DFT results

Within optB88-vdW//rev-vdW-DF2, the ScCl$_{3}$* + AlI$_{2}$* → AlClI$_{2}$* + ScCl$_{2}$* step on the (111) surface of Al$_{3}$Sc with mixed Al/Sc termination (remark: the same calculation in rev-vdW-DF2 missed its lab check; the barrier may be too low, as DFT didn't follow the whole path; the top lies below the separated reactants or products) is found to have an activation barrier from reactants adsorbed at infinite separation of 0.56 eV.

Within r2SCAN+rVV10, antipolar orthorhombic ZrO$_{2}$ (Pbca) with 6.25 cat.% Y, 3.12 cat.% Ge and charge-compensating oxygen vacancies (1.56% of O sites) (0 GPa, Zr$_{29}$Y$_{2}$GeO$_{63}$ quasirandom supercell, single configuration) (remark: not checked against measurements) is found to have a shortest lattice parameter of the pseudocubic cell of 5.053 Å, an intermediate axis length of the pseudocubic unit cell of 5.082 Å and a length of the longest pseudocubic cell edge of 5.263 Å.

Within r2SCAN+rVV10, the etch step (*O)2SiF2 + COF2(g) → (*O)SiF3 + *OCOF (COF2 breaking the Si-O back bond) on OH-terminated α-quartz SiO$_{2}$(0001) (geminal silanols, 9.7 OH/nm²) (in-plane cell area of 1.44 nm²) (remark: this method missed its lab check on barriers) is found to have an activation energy from the adsorbed state of 2.53 eV, a transition-state energy minus the sum of the isolated reactant energies of 2.08 eV, a reverse activation barrier of 1.55 eV and a ΔE‡_overall (maximum of E$_{j}$ − E$_{i}$ with state j after state i) of 2.53 eV.

gaseous GaMe2(OSiMe3)⁻ (doublet, anion of: dimethyl(trimethylsiloxo)gallium) was studied in ωB97X-D3(BJ), where its zero point energy (ZPE) equals 5.047 eV.

a free pair of neutral barium and thallium atoms (lowest electronic state found, unrestricted calculation) was studied in scalar-relativistic MP2 (remark: unlike r2SCAN's), where its net number of unpaired electrons at 0.8 Å equals 5 and its net number of unpaired electrons at 1 Å equals 3.

the gas-phase reaction B(OEt)3 + H2S → B(OEt)2(SH) + EtOH was studied in transition-state theory on ωB97M(2)//PBE0-D3(BJ) (remark: not checked against measurements; the barrier from the reactants' complex may be much higher), where its log10(k$_{obs}$/s⁻¹) under pseudo-first-order conditions, 100 Pa co-reactant, 200 °C equals -10.9, its log10(k$_{obs}$/s⁻¹) under pseudo-first-order conditions, 100 Pa co-reactant, 300 °C equals -8.6 and its log10(k$_{obs}$/s⁻¹) under pseudo-first-order conditions, 100 Pa co-reactant, 400 °C equals -6.9.

The reaction Al-O + NH3 → Al-NH2 + H-O of one molecule with one Al-O bond in amorphous-phase Zr$_{2}$Al$_{2}$O$_{7}$ (at one 1.83 Å bond between the attacked Al (bonded to 5 O) and the leaving O (bonded to 2 Al and 1 Zr, at 111° and 127° to the bond), selected for its low transition state) was studied in rev-vdW-DF2 on r2SCAN+rVV10 geometries (remark: barely checked against measurements; a learned potential made the glass; other bonds change too; probably about 0.2 eV too low, to judge by coupled cluster on molecules; the search is unsure in glasses with a metal; the attacked bond doesn't fully break), where its E(TS) − E(free molecule) − E(empty glass) equals 1.17 eV and its activation energy relative to the molecule's lowest-energy state next to the bond equals 1.28 eV.

A surface W atom (bonded to 10 W, and to 2 O of the adsorbate; 0.1 Å above the adsorbate-free surface's top heavy atom) beside reacted H2O2 (split into 2 × OH (on W)) on clean (110) surface of tungsten (adsorbate coverage of 0.88 per nm²) was studied in RPBE ΔSCF on r2SCAN+rVV10 geometries (remark: its lab check passed, but had no case like this; other products may be lower), where its E$_{B}$(W 4f7/2) (E$_{F}$ = 0, calibrated to one experimental line) equals 31.54 eV and its W 4f7/2 chemical shift referenced to the substrate's own W 4f7/2 line equals 0.15 eV.

an antiparallel bilayer of PtS2 on GaS with its upper layer shifted 1/6 of the cell's long diagonal from AbbA AcB stacking (sites lettered from the bottom, anions in capitals, strained to a common lattice, AbbA BaC is at 1/3) was studied in r2SCAN+rVV10 (remark: not checked against measurements), where its ΔE$_{stack}$ w.r.t. AbbA BaC equals 44.95 meV per unit cell, its spacing of the atomic planes bounding the van der Waals gap equals 3.485 Å and its ΔV (top vacuum − bottom vacuum) equals -76.4 mV.

Within DD-PBE0 on r2SCAN geometries, an excess Mg atom in non-crystalline GeO$_{2}$ (most stable site in each amorphous cell, cell-averaged) (remark: not checked against measurements; a learned potential made the glass; a charge between them is left out, as it didn't stay on the guest) is found to have a transition level (2+/0) above E$_{v}$ of 4.70 eV.

Within r2SCAN+rVV10 with PBEsol's Born charges and ε∞, anatase TiO2 with 1 Sr for Ti and 2 Ta for Ti in 8 formula units (lowest arrangement found, stress-free, space group P1, the ideal anatase cell's axes a ≤ b, single domain at 0 K and fixed strain) (remark: this method missed its lab check; the cell is polar, so this may be a frozen ferroelectric's response) is found to have an effective dielectric constant along the b axis over a ±1 MV/cm field range of 60.5, a ΔP$_{b}$ at 1 MV/cm (stiffer polarity) of 4.78 μC/cm², a dielectric energy density at 1 MV/cm applied in the less easily polarised sense of the b axis of 2.34 J/cm³, a field-induced polarization at 1 MV/cm along b in the softer sense of 5.75 μC/cm² and an energy storage density at 1 MV/cm along b, in the softer direction of 3.01 J/cm³.

gaseous RhH(CO)4 (name: tetracarbonylhydridorhodium) was studied in binary-encounter-Bethe (BEB) theory on Hartree-Fock orbitals with an ωB97M-V threshold (remark: not checked against measurements; Hartree-Fock's electronic state may differ from DFT's), where its electron-impact ionization rate constant (Maxwellian EEDF, T$_{e}$ = 2 eV) equals 3.7e-16 m³/s, its electron-impact ionization rate constant (Maxwellian EEDF, T$_{e}$ = 3 eV) equals 2.6e-15 m³/s, its electron-impact ionization rate constant (Maxwellian EEDF, T$_{e}$ = 5 eV) equals 1.6e-14 m³/s and its electron-impact ionization rate constant (Maxwellian EEDF, T$_{e}$ = 10 eV) equals 8.7e-14 m³/s.